Computed values

r2SCAN+rVV10 predicts that a short-circuited capacitor of tetragonal P4mm KNbO3(001) with Ru-terminated RuAl(001) electrodes (17 cation planes thick, ending in KO, CsCl-type RuAl strained to fit the film, abrupt single-domain model) (remark: not checked against measurements; the electrode is strained by up to 5.8%; sensitive to the k-mesh; carriers spilled into the film in r2SCAN+rVV10, so barriers and fields reflect a pinned band edge, not the interface) has an electric displacement at the centre of the film of 32.7 μC/cm². DFT (r2SCAN) gives polar orthorhombic (Pca21) ZrO2 with Y on 6.25% of the cation sites and Nb on 6.25% of the cation sites (stress-free, one quasi-random Zr28Y2Nb2O64 cell, single domain, axis 1 the long one and 3 along the polarization as counted from fluorite) (remark: not checked against measurements) an e33 of -1.59 C/m², an e31 of -2.21 C/m², an e32 of -2.00 C/m², an e15 of -0.33 C/m² and an e24 of 0.80 C/m². PBEsol on HSE06 geometries gives interstitial H complexed with a substitutional Al impurity at the Hf site in m-HfO2 (charge -1, spin 1/2, about C1 symmetry, nucleus: Hf with 7 O at 2.07 to 2.23 Å, 3.26 Å from the atom with the most spin) (remark: hardly checked against measurements for such a metal; this charge is never the stable one; the orbital term is left out, and may be large; the isotropic part lacks core polarization) an isotropic hyperfine coupling constant of ¹⁷⁷Hf of -10.2 MHz and a dipolar ¹⁷⁷Hf hyperfine coupling constant T (A∥ = a_iso + 2T) of 4.84 MHz. HSE06 on r2SCAN geometries predicts that an O atom (bonded to 1 In and 2 Ga; to 1 In and 3 Ga without the defect; 3.56 Å from the defect) at interstitial H (charge +1; as a hydroxyl; nearest metals Zn at 2.4 Å, In at 2.5 Å, Ga at 2.5 Å, Ga at 2.5 Å and Zn at 2.6 Å) in amorphous In-Ga-Zn oxide (In:Ga:Zn = 2:1:2) (remark: such values missed their lab check; a learned potential made the glass; the sign means little, as η is near 1) has a nuclear quadrupole coupling constant C_Q of ¹⁷O of 4.14 MHz. DFT-LDA predicts that the polar Pca2₁ phase of Hf0.5Zr0.5O2 with 6.25 cat.% Gd and compensating vacancies on 1.56% of O sites ((001) film at 0% biaxial strain, one quasi-random Hf15Zr15Gd2O63 cell, single domain, axis 1 the long one and 3 along the polarization as counted from fluorite) (remark: not checked against measurements) has a C44 of 85 GPa, a C55 of 84 GPa and a C66 of 120 GPa. RPBE-D3//r2SCAN+rVV10 predicts that Zr(NMe2)4 adsorbed on α-cristobalite SiO2(101) with 4.9 single silanols per nm² (coverage 0.61 per nm², reacted: ZrC8H26N4 (with H2 from the surface, on O)) (remark: the same calculation in r2SCAN+rVV10 missed its lab check; other products may be lower) has a reactive adsorption energy from the gas (negative if exothermic) of -2.58 eV. optB86b-vdW predicts that the InSe monolayer supported on a polar α-In2Se3-like Al2Te3 monolayer (1×1 on 1×1 cells, the polar layer strained to fit, the polar layer's dipole towards InSe, which lies on its fourfold side) (remark: not checked against measurements; rough, as the gap is nearly or fully closed) has a valence band edge referenced to the upper vacuum level of -4.518 eV and an E_C − E_vac,top of -4.510 eV. PBEsol on r2SCAN geometries predicts that the recoil ejection of SiF3 from the surface of H-terminated Si0.5Ge0.5(100)-(2×1) (one H per dimer atom) after addition of 3.3 HF per nm² (kick along the outward normal to the group SiF3 as a whole, which has 1 Si-Ge bond to the surface and whose Si lies 1.40 Å below the highest atom, 1.22 nm² cell at 0 K) (remark: not checked against measurements) has an energy required to fully detach neutral SiF3 without re-optimisation of either fragment of 3.06 eV. HISS predicts that a N monovacancy complexed with a substitutional Cd impurity at the Ga site in wurtzite GaN [P6_3mc] (net spin 1 μB at charge +1 and 0 μB at charge 0) (remark: one charge is never the lowest (negative U); from an extrapolated curve; such barriers missed their lab check, and real ones can be far lower) has an E_b,p (classical, CC diagram, q = 0 before capture) of 0.01 eV. r2SCAN+rVV10 predicts that polar orthorhombic (Pca21) Hf0.5Zr0.5O2 with Mg on 3.12% of the cation sites and compensating vacancies on 1.56% of the O sites ((001) film at +2% biaxial strain, one quasi-random Zr16Hf15MgO63 cell, uniform polarization reversal through the tetragonal structure) (remark: the tetragonal structure is no minimum here, so the path may pass by others) has a V/N_cation at the transition state of 34.48 Å³ and a calculated electronic band gap (at the transition state) of 4.40 eV. ωB97M-V/SMD//B3LYP-D4 predicts that the second transition state in the aqueous cleavage of the Si-O bond of SiF3-OSi(OSiH3)3 (a cluster model of SiO2) by HF (3 further explicit waters, etchant at 1 mol/L, associative path; at this point: Si-O forms) has a WBI of the Si–O bond to the leaving group of 0.61, an intrinsic atomic orbital partial charge on the central silicon atom of 2.03 e, an IAO charge on the leaving O of -1.00 e and a Wiberg bond index of the forming Si–O bond of 0.07. r2SCAN+rVV10 predicts that Pd_1 on W(211) (remark: this method missed its lab check on metal adatoms; the program warned about an electronic state; the slab's magnetism may be an artefact) has an adatom binding energy relative to the free atom (negative = bound) of -5.284 eV. r2SCAN+rVV10//rev-vdW-DF2 predicts that CHCHCHC on the Al-terminated (100) surface of RuAl (remark: the same calculation in rev-vdW-DF2 missed its lab check) has an E_form using CH4 gas and H2 gas as references of 6.24 eV. hybrid DFT (HSE06) gives a substitutional Ag impurity at the Zn site in wurtzite ZnO (charge +1, spin 1, about Cs symmetry, nucleus: Zn with 4 O at 1.95 to 2.03 Å, 3.24 Å from the atom with the most spin) a quadrupole coupling constant of ⁶⁷Zn of 15.1 MHz, an asymmetry parameter of the electric-field-gradient (EFG) tensor of 0.18, a ∫(ρ↑ − ρ↓) dV over the atom's Voronoi cell of 0.003 electrons, a s-orbital spin population in the atom's PAW sphere of -0.003 electrons, an atomic p spin population ρ_p (PAW sphere) of -0.002 electrons and a d-projected spin magnetization within the atom's PAW sphere of 0.008 electrons. ωB97X-D3(BJ) predicts that gaseous MoF5(NHMe)⁻ (doublet, anion of: pentafluoro(methylamido)molybdenum) has a length of the shortest bond between central Mo and ligand F of 1.878 Å, a longest center-to-ligand Mo–F distance of 1.952 Å, a Mo–N distance of 1.929 Å, a narrowest F–Mo–F angle of 85 degrees, a widest F–Mo–F angle of 176 degrees and a smallest F–Mo–N bond angle of 86 degrees. B2GP-PLYP-D3(BJ)//ωB97X-D3(BJ) predicts that the Si(O)H⁻ + OH channel of dissociative attachment to Si(O)H(OH) in the gas phase (remark: not checked against measurements) has a reaction threshold energy from thermochemistry at 0 K of 3.49 eV. hybrid DFT (HSE06) gives O-site vacancy in 1:2 Ga:Zn amorphous oxide (cation atomic ratio) (remark: a learned potential made the glass; not checked against measurements) a std. dev. over samples of the long-range hopping barrier from the deepest site, charge +2 of 0.25 eV. HSE06 on r2SCAN geometries gives an O atom (bonded to 3 Ga and 1 Zn; to 1 In, 2 Ga and 1 Zn without the defect; 3.84 Å from the defect) at an O vacancy (charge +2; the missing O was bonded to 1 Ga and 2 Zn; nearest metals Zn at 1.9 Å, Zn at 2.0 Å, Ga at 2.2 Å, Zn at 3.3 Å and Ga at 3.5 Å) in amorphous InGaZnO4 of low density (5.24 g/cm³) (remark: such values missed their lab check; a learned potential made the glass) a nuclear quadrupole coupling constant C_Q of ¹⁷O of 4.76 MHz. DFT (r2SCAN) gives an O vacancy near the SiO2/strained-Si0.75Ge0.25(001) interface, strain set by Si (0.1 Å into the amorphous SiO2 from interface 1, total charge 0, reaction: Si-Si + HF → Si-F + H-Si) (remark: one path at one site in one model; not checked against measurements) an activation energy of the forward reaction of 1.60 eV, a barrier height for the reverse reaction of 2.90 eV and a reaction energy of -1.30 eV. ωB97M-V//ωB97X-D3(BJ) gives H⁻ formation from gas-phase IrH3⁻ by neutral loss of IrH2 (remark: not checked against measurements) a 0 K dissociation energy of 3.30 eV. r2SCAN+rVV10 predicts that polar orthorhombic (Pca21) HfO2 with Y on 12.5% of the cation sites and compensating vacancies on 3.12% of the O sites (stress-free, one quasi-random Hf28Y4O62 cell, uniform polarization reversal through the tetragonal structure) (remark: not checked against measurements) has a polarization reversal barrier of 39.0 meV per formula unit and an energy difference between the reversed and initial states at fixed dopant positions of 35.3 meV per formula unit. ωB97M-V//ωB97X-D3(BJ) gives the gas-phase dissociative ionization e⁻ + LaH(OMe)2 → La(OMe)2⁺ + H + 2 e⁻ (remark: not checked against measurements) a reaction threshold energy from thermochemistry at 0 K of 7.60 eV. RPBE on r2SCAN+rVV10 geometries gives a polar o-phase (Pca21) ZrO2(001) capacitor with SrO-terminated SrVO3(001) top and bottom electrodes shorted together (8 cation planes thick, cubic perovskite SrVO3 strained to fit the film, abrupt single-domain model, polarization counted from cubic fluorite) (remark: the same calculation in r2SCAN+rVV10 missed its lab check; the electrode is strained by up to 6.3%; sensitive to spin; includes any change in the interface's bonding) a Φ_n(P away from electrode) − Φ_n(P toward electrode) of -0.24 eV. RPBE + a Boltzmann size-effect model gives Pt2CdZn [P4/mmm] (averaged over orientations, single crystal with fully diffuse surfaces) (remark: not checked against measurements; its bulk resistivity comes from a calculation that missed its lab check) a ρ(295 K) of a square wire, w = h = 5 nm of 27.8 μΩ-cm, a ρ(295 K) of a square wire, w = h = 10 nm of 16.1 μΩ-cm, a ρ(295 K) of a square wire, w = h = 20 nm of 10.2 μΩ-cm and a ρ(295 K) of a square wire, w = h = 50 nm of 6.49 μΩ-cm.